Compound, Symmetry, Case, Method, Remark, Result
reaction Rh(acac)(cod)* → Rh(CH3C(O)CHC(CH2)O)(cod)* + H* on Rh(111) precovered with 7.6 O per nm², -, "1.57 nm² cell, acac: acetylacetonate, cod: 1,5-cyclooctadiene", rev-vdW-DF2, "the layer has a lower arrangement that the search missed; the layer rearranges into a higher form than its reference, and a lower one may exist; the search may have missed a lower arrangement of the layer", C-H distance in the transition state (breaking bond) 1.53 Å; magnitude of the transition state's imaginary frequency (rigid slab) 874 cm-1; net Bader charge on the adsorbate in the transition state 0.02 e; zero-point correction to the forward barrier -0.14 eV
baddeleyite-type hafnium(IV) oxide, -, "defect pair of a Lu-for-Hf substitution and a C-for-O substitution (LuHf–CO), charge +2, spin 1/2, on the O site with 3 Hf at a mean 2.08 Å, about C1 symmetry, nucleus: Hf with 6 O at 2.03 to 2.28 Å and 1 C at 2.50 Å, 2.5 Å from the atom with the most spin", DD-PBE0 on HSE06 geometries, -, net spin on the atom (in its Voronoi cell) 0.052 electrons
(111) face of TiN with NH filling all positions of the missing next nitrogen layer, -, "N atom (in C4H13N2Si; bonded to 2 C and Si; accepting an H bond from N; one of 2 alike) of the adsorbed product of the step N-H* + SiH(NMe2)3 → N-SiH(NMe2)2* + HNMe2, coverage 1.08 × 10¹⁴ cm⁻²", r2SCAN on r2SCAN+rVV10 geometries, an idealized termination; the product may have lower forms; the hole is probably overscreened in this small cell, "Bader charge of N (with the core hole, counting its charge) -1.31 e; adsorbate's gain of Bader electrons with the core hole (which overstates the charge transfer) 0.39"
amorphous InGaZnO_x (In/Ga/Zn molar ratio 2/1/3), -, "In atom (neighbours O at 2.20, 2.20, 2.24, 2.28 and 2.37 Å; nearest metal Zn at 2.99 Å; 2.13 Å from the defect) with the most spin in its sphere at an O vacancy with one H 2.9 Å away (charge 0; as H on metal; the missing O was bonded to 3 In; the metals nearest to the vacant site are In at 2.1 Å, In at 2.5 Å, In at 2.6 Å, Ga at 2.7 Å and Ga at 3.1 Å)", HSE06 on r2SCAN geometries, not checked against measurements; a learned potential made the glass; the structure isn't a minimum in HSE06; it may ionize in a larger cell; this method's Ga and In couplings were 30 to 70% too small in two measured radicals; the isotropic part lacks core polarization; this form is never the stable one in HSE06, isotropic ¹¹⁵In hyperfine coupling 5050 MHz; principal ¹¹⁵In hyperfine value (smallest in size) 4975 MHz; principal ¹¹⁵In hyperfine value (middle in size) 4978 MHz; principal ¹¹⁵In hyperfine value (largest in size) 5198 MHz
gaseous V(C5H5)2F, -, "derived from the crystal (space group P2/c, 4 formula units per primitive cell)", rev-vdW-DF2, -, dipole moment 2.78 D; lowest harmonic wavenumber 19 cm-1; mean V-F bond length 1.881 Å; mean V-C bond length 2.292 Å
orthorhombic Si2N2O (disilicon dinitride oxide), Cmc2_1, "defect pair of antisite N on the O sublattice and a B-for-Si substitution (NO–BSi), most favourable atomic arrangement for each defect charge", DD-r2SCAN, not checked against measurements, "relaxation volume (charge -1, Fermi level at the valence band top) -3.5 Å³; relaxation volume (charge -1, Fermi level at the conduction band bottom) -13.7 Å³"
AlN (aluminium nitride), -, "defect pair of a Hf-for-Al substitution and a Ca-for-Al substitution (HfAl–CaAl), charge -1, spin 1/2, about C1 symmetry, nucleus: Ca with 4 N at 2.19 to 2.24 Å, part of the defect, 3.11 Å from the atom with the most spin", r2SCAN on HSE06 geometries, the isotropic part lacks core polarization, isotropic ⁴³Ca hyperfine coupling a 0.61 MHz; axial ⁴³Ca hyperfine coupling b (A∥ = a + 2b) -0.96 MHz
"initially bare anatase TiO2(001), after replacing 7.0 O per nm² by 2 F each", -, "reaction O(surface) + F2(g) → 2 F(surface) + 1/2 O2(g), 1.28 nm² cell", HSE06//r2SCAN+rVV10, not checked against measurements; the starting surface has a lower form, mean reaction energy (from zero up to this coverage) -4.90 eV
fluorinated alpha-Al2O3 (0001) bearing 5.1 on-top F/nm² and 5.1 bridge-bonded F/nm², -, "recoil ejection of Al from the surface, Al given 24.94 eV along the outward surface normal, 5 Al-O and 1 Al-F bonds to the rest of the surface, Δz = 3.24 Å below the highest atom, 1.37 nm² cell, 0 K, single run", r2SCAN molecular dynamics, -, rise of the Al (at 33.89 fs) 3.57 Å; rise of the Al (at 39.78 fs) 4.01 Å; rise of the Al (at 47.28 fs) 4.54 Å; rise of the Al (at 55.07 fs) 5.07 Å; rise of the Al (at 61.79 fs) 5.51 Å; rise of the Al (at 70.11 fs) 6.04 Å
bare (111) slab of bixbyite-phase In2O3, -, "Mo atom (bonded to 6 F, and to O of the surface) of intact adsorbed MoF6, coverage 0.56 × 10¹⁴ cm⁻²", r2SCAN ΔSCF on r2SCAN+rVV10 geometries, "its lab check passed, but had no case like this; partly dissociated, with a bond stretched by over 18%; its calibration, in a metal, may not carry over; at best metastable, as a reacted form is lower; a bond of the surface opens; less sure, as electrons probably drifted into a level that the hole pulls down; functionals disagree widely; less sure for a transition metal in a compound", "core-level Mo 3d5/2 binding energy (from the vacuum level of the adsorbate-free surface, calibrated to one measured line) 239.10 eV"
non-crystalline In-Ga oxide of metal composition In:Ga = 1:2, -, "Ga atom (bonded to 6 O at 1.91 to 2.29 Å), defect-free quenched configuration #3", LAK on r2SCAN geometries, such values missed their lab check; a learned potential made the glass, quadrupole coupling C_Q of ⁷¹Ga -7.9 MHz
a-SiO2 with 4.1 surface OH sites per nm², -, "band of the Si-O stretch of OH bonded to Si (mixed with the motion of the slab's own bonds; 4 modes per cell) at the reacting site before the step O-H* + SiMe3(OMe) → O-SiMe2(OMe)* + CH4, cell area 1.5 nm²", rev-vdW-DF2, "one small patch, and a learned potential made the glass", mean length of the stretching bonds 1.631 Å